Simulation summary

The reaction O(surface) + H2S(g) → S(surface) + H2O(g) on S-substituted anatase TiO₂(001) (3.1 O per nm² replaced by S, starting from the bare surface) (1.28 nm² surface cell) was studied in HSE06//r2SCAN+rVV10 (remark: not checked against measurements; the starting surface has a lower form), where its mean reaction energy between 1.6 nm⁻² and this coverage equals -0.31 eV.
The reaction 1/2 F2(g) → F(surface) on F/Nb(110) with 13.0 F atoms nm⁻² adsorbed on the originally clean surface (0.92 nm² surface cell) was studied in RPBE//r2SCAN+rVV10 (remark: r2SCAN+rVV10 missed its lab check), where its avg. reaction energy, zero to current coverage equals -4.35 eV and its mean reaction energy between 9.8 nm⁻² and this coverage equals -4.31 eV.
Within RPBE//r2SCAN+rVV10, the reaction N(surface) + 3/2 F2(g) → 3 F(surface) + 1/2 N2(g) on GaN(101̄0) terminated by one F per top Ga and one H per top N, with 4.1 N/nm² substituted by 3 F apiece (0.99 nm² surface cell) (remark: not checked against measurements) is found to have an avg. reaction energy, zero to current coverage of -8.03 eV.
The reaction O(surface) + F2(g) → 2 F(surface) + 1/2 O2(g) on restructured fluorinated hexagonal La₂O₃(0001) bearing F, with 1.7 O per nm² each replaced by 2 F (1.20 nm² surface cell) was studied in rev-vdW-DF2//r2SCAN+rVV10 (remark: not checked against measurements), where its avg. reaction energy, zero to current coverage equals -4.86 eV.
Within r2SCAN+rVV10, the reaction N(surface) + O2(g) → 2 O(surface) + 1/2 N2(g) on initially bare ZrN(100) after substitution of 7.2 N per nm², each by 2 O (0.84 nm² surface cell) (remark: not checked against measurements; a rebuilt layer, which a real surface needn't reach) is found to have an avg. reaction energy, zero to current coverage of -6.99 eV.
The reaction Cl(g) → Cl(surface) on Cl/Rh(111) with 8.0 Cl atoms nm⁻² adsorbed on the originally clean surface (0.75 nm² surface cell) was studied in RPBE//r2SCAN+rVV10 (remark: r2SCAN+rVV10 missed its lab check; r2SCAN+rVV10's magnetism here may be an artefact), where its avg. reaction energy, zero to current coverage equals -2.50 eV.
The reaction O(surface) + Cl2(g) → 2 Cl(surface) + 1/2 O2(g) on initially bare α-quartz SiO2(0001), closed by siloxane bridges, after replacing 7.0 O per nm² by 2 Cl each (1.44 nm² cell) was studied in r2SCAN+rVV10 (remark: not checked against measurements; a rebuilt layer, which a real surface needn't reach), where its avg. reaction energy, zero to current coverage equals 0.49 eV.
Within rev-vdW-DF2//r2SCAN+rVV10, the reaction 1/2 F2(g) → F(surface) on F/Ag(111) with 6.9 F atoms nm⁻² adsorbed on the originally clean surface (0.86 nm² surface cell) (remark: r2SCAN+rVV10 missed its lab check) is found to have an avg. reaction energy, zero to current coverage of -2.39 eV and a mean reaction energy between 4.6 nm⁻² and this coverage of -2.14 eV.
The reaction H(surface) + HBr(g) → Br(surface) + H2(g) on diamond(100)-(2×1), with one H on each dimer atom, after replacing 1.0 H per nm² by Br (1.01 nm² cell) was studied in rev-vdW-DF2//r2SCAN+rVV10 (remark: r2SCAN+rVV10 missed its lab check on metals), where its avg. reaction energy, zero to current coverage equals 0.48 eV.
Within RPA@PBEsol//r2SCAN+rVV10, the reaction OH(surface) + HF(g) → F(surface) + H2O(g) on MgO(111) pre-hydroxylated to 13.1 bridging OH/nm², with 3.3 OH/nm² subsequently displaced by F (0.92 nm² surface cell) (remark: not checked against measurements) is found to have an avg. reaction energy, zero to current coverage of -0.91 eV.
Within RPBE//r2SCAN+rVV10, the reaction 1/2 Br2(g) → Br(surface) on Br/Ir(100) with 6.8 Br atoms nm⁻² adsorbed on the originally clean surface (1.18 nm² surface cell) (remark: r2SCAN+rVV10 missed its lab check) is found to have an avg. reaction energy, zero to current coverage of -1.39 eV and a mean reaction energy between 3.4 nm⁻² and this coverage of -1.29 eV.
The reaction H2S(g) → S(surface) + H2(g) on restructured C54 TiSi₂(001) with 0.6 S nm⁻² adsorbed on the initially bare surface (1.57 nm² surface cell) was studied in rev-vdW-DF2//r2SCAN+rVV10 (remark: not checked against measurements; a rebuilt layer, which a real surface needn't reach), where its avg. reaction energy, zero to current coverage equals -2.10 eV.
Within RPBE//r2SCAN+rVV10, the reaction HBr(g) → HBr(surface, split or whole) on initially bare bixbyite In₂O₃(111) surface at an adsorbed HBr coverage of 6.8 nm⁻² (1.78 nm² surface cell) (remark: not checked against measurements; a rebuilt layer, which a real surface needn't reach) is found to have a mean reaction energy between 5.1 nm⁻² and this coverage of -0.79 eV.
Within rev-vdW-DF2//r2SCAN+rVV10, the reaction 1/2 Cl2(g) → Cl(surface) on Cl-saturated Ge(111) (one Cl bonded to each top Ge atom) after 9.6 Cl per nm² has been adsorbed (1.25 nm² surface cell) (remark: r2SCAN+rVV10 missed its lab check on metals; a rebuilt layer, which a real surface needn't reach) is found to have an avg. reaction energy, zero to current coverage of -1.11 eV and a mean reaction energy between 6.4 nm⁻² and this coverage of -1.23 eV.
The reaction HCl(g) → HCl(surface, split or whole) on HCl-adsorbed GaAs(110) (surface density 6.7 HCl nm⁻², no preadsorbed species) (1.35 nm² surface cell) was studied in rev-vdW-DF2//r2SCAN+rVV10 (remark: r2SCAN+rVV10 missed its lab check on metals; a rebuilt layer, which a real surface needn't reach), where its avg. reaction energy, zero to current coverage equals -0.89 eV and its mean reaction energy between 4.4 nm⁻² and this coverage equals -0.18 eV.
Within RPBE//r2SCAN+rVV10, the reaction 1/2 F2(g) → F(surface) on Si(111), with one F on each top Si atom, after adsorbing 10.4 F per nm² (1.15 nm² cell) (remark: r2SCAN+rVV10 missed its lab check on metals; a rebuilt layer, which a real surface needn't reach) is found to have an avg. reaction energy, zero to current coverage of -3.58 eV and a mean reaction energy between 6.9 nm⁻² and this coverage of -3.88 eV.
The reaction O(surface) + 2 HF(g) → 2 F(surface) + H2O(g) on surface obtained from clean α-Al₂O₃(11̄02) by exchanging 4.1 O/nm² for 2 F apiece (1.22 nm² surface cell) was studied in RPBE//r2SCAN+rVV10 (remark: not checked against measurements; a rebuilt layer, which a real surface needn't reach), where its avg. reaction energy, zero to current coverage equals -1.90 eV and its mean reaction energy between 1.6 nm⁻² and this coverage equals -1.94 eV.
Within HSE06//r2SCAN+rVV10, the reaction H(g) → H(surface) on initially bare β-Si3N4(10-10), after adsorbing 6.0 H per nm² (1.32 nm² cell) (remark: not checked against measurements; a rebuilt layer, which a real surface needn't reach) is found to have an avg. reaction energy, zero to current coverage of -3.93 eV.
Within rev-vdW-DF2//r2SCAN+rVV10, the reaction O(surface) + 1/2 S2(g) → S(surface) + 1/2 O2(g) on initially bare α-MoO3(010), after replacing 0.8 O per nm² by S (1.29 nm² surface cell) (remark: not checked against measurements; the slab may be too thin) is found to have an avg. reaction energy, zero to current coverage of 1.52 eV.